Computed values

Calculations on an O atom (bonded to 1 Ga and 2 Zn at 1.84 to 1.92 Å) in amorphous Ga-Zn-O with Ga:Zn = 1:1 (undefected host, quenched structure no. 4) with HSE06 on r2SCAN geometries (remark: such values missed their lab check; a learned potential made the glass) yield a ¹⁷O C_Q of 5.16 MHz.

With r2SCAN, we obtain for an In atom (bonded to 6 O; 3.90 Å from the defect) at an O vacancy with one H 2.4 Å away (charge -1; as H on metal; the missing O was bonded to 1 In and 2 Ga; the metals nearest to the vacant site are Ga at 1.3 Å, In at 1.9 Å, Ga at 2.2 Å, Ga at 3.6 Å and In at 3.6 Å) in amorphous In-Ga-O with In:Ga = 1:1 (remark: such values missed their lab check, which had only other elements; a learned potential made the glass; metals trap two of the electrons, and in HSE06 such forms are almost never as stable as charge +1; the sign means little, as η is near 1) a ¹¹⁵In quadrupolar coupling constant C_Q of 171 MHz and a η$_{Q}$ of 0.92.

Calculations on a normal As–As bond plus one extra H atom near the interface of Al$_{2}$O$_{3}$ with As-terminated In$_{0.5}$Ga$_{0.5}$As(001) (1.2 Å from interface 2 on the In$_{0.5}$Ga$_{0.5}$As side, bottom As-terminated In$_{0.5}$Ga$_{0.5}$As(001) surface in contact with Al$_{2}$O$_{3}$) with HSE06 (remark: one site in one model; the passivant doesn't stay bonded at the defect) yield a net spin moment, q = +2 of 1 μB, a d$_{min}$ of the H atom (bond to O, q = +2) of 0.968 Å, an intrinsic atomic orbital charge, H atom, q = +2 of 0.40 e and a Hirshfeld spin on the main spin-bearing atom, As, q = +2 of 0.68 μB.

Calculations on the reaction MoH2Cp2* → MoH2(Cp)* + (Cp)* on Mo(110) precovered with 11.4 NH per nm² (surface cell area 1.75 nm²) with harmonic transition-state theory on optB88-vdW//rev-vdW-DF2 (remark: the same calculation in rev-vdW-DF2 missed its lab check on clean surfaces' barriers; may be too fast, as any rise to the separated fragments isn't counted) yield a log10(s$_{r}$) at 300 °C, with s$_{r}$ the reactive sticking coefficient without blocking by the layer of -13.0.

Calculations on the aqueous oxidation of the Si-H bond of Si-H on the dimer of a nine-atom cage cut from Si(100) and capped with H (a cluster model of silicon) by H2O2 with F⁻ (3 further explicit waters, etchant at 1 mol/L, its parts already together, multistep oxidation) with r2SCAN-D4/SMD//B3LYP-D4 (remark: this method missed its lab check; the change with temperature is unreliable) yield a log10 of the Eyring rate constant per bond (s⁻¹) at 80 °C and 1 M preassociated etchant of -0.4.

With r2SCAN+rVV10, we obtain for HNMe2 adsorbed on AlN(0001), with OH on three in four of the top Al atoms and H2O on the rest (undissociated, 1.00 molecules/nm²) (remark: the slab has an unscreened polarization field; the surface is metastable, as it has a lower form; at best metastable, as a reacted form is lower in r2SCAN+rVV10) a minimum H-bond length, surface O-H···N (H···acceptor distance) of 1.70 Å.

With binary-encounter-Bethe (BEB) theory on G0W0 levels//ωB97X-D3(BJ), we obtain for gaseous NF2Br (name: bromodifluoroamine) (remark: this method missed its lab check) a total electron-impact ionization cross section at the peak of 7.73 Å².

With HSE06 ΔSCF on r2SCAN+rVV10 geometries, we obtain for a Cl atom (bonded to C of the surface) of reacted BCl3 (split into BCl2 (on C) and Cl (on C)) on clean diamond C(100)(2×1), symmetric-dimer reconstruction (adsorption density 0.99 nm⁻²) (remark: not checked against measurements; other products may be lower) an E$_{B}$(Cl 2p3/2) − E$_{B}$(Cl 2p3/2, Cl bonded to B in BCl$_{3}$ gas) of -1.72 eV.